r2SCAN+rVV10 run on triclinic Pd4Te3Br4 in P-1, #2 finished: conduction-band effective mass = 0.70 m0